## Pm-3m Ba3SnO(100) on Fm-3m NaCl(100)
r²SCAN+rVV10 results
remark: this method failed a lab check: work of separation
work of separation: 0.500 J/m²

## LiF(100)/MgB4(001)
r²SCAN+rVV10 with HSE06 band edges results
valence offset (film less substrate): -6.65 eV
conduction offset (film less substrate): 4.52 eV

## Pm-3m NbRh3(100) on Fm-3m CaS(100)
r²SCAN+rVV10 results
shortest distance across: 2.57 Å
interface dipole: 1.75 eV

## Hf2BSb(10-11) slab (space group P63/mmc, No. 194)
r²SCAN results
surface energy: 1.72 J/m²

## PbTi3O7 (space group P21/m)
r²SCAN results
density: 5.74 g/cm³
energy above competing phases: -8 meV/atom
cohesive energy: 6.32 eV/atom
observed: density 5790 kg/m³, or 5.79 g/cm³ (monoclinic)

## ZrS(001)/hexagonal GaN(10-10)
r²SCAN+rVV10 results
shortest distance across: 2.07 Å
interface dipole: -0.733 eV

## ScZrTiOs3 (space group P4mm, No. 99), partner: MgO(001)
r²SCAN results
work of adhesion to MgO(001) by r2SCAN: 2.24 J/m²

## ZrB12(110)/MgO(100)
r²SCAN+rVV10 results
shortest distance across: 1.52 Å
interface dipole: 3.37 eV

## Pm-3m KMgF3(100) on Pna21 ZnCl2(010)
r²SCAN+rVV10 with HSE06 band edges results
valence offset (film less substrate): -1.84 eV
conduction offset (film less substrate): 2.39 eV

## P63/mmc BN(0001) on Fm-3m BaF2(111)
r²SCAN+rVV10 with HSE06 band edges results
valence offset (film less substrate): 2.34 eV
conduction offset (film less substrate): -0.980 eV

## NaI(100)/YNiBi(100)
r²SCAN+rVV10 with HSE06 band edges results
valence offset (film less substrate): -3.80 eV
conduction offset (film less substrate): 0.452 eV

## Nb2O5(110) (B-type pentoxide structure)/Mo(110) interface
r²SCAN+rVV10 with HSE06 band edges results
electron barrier: 0.405 eV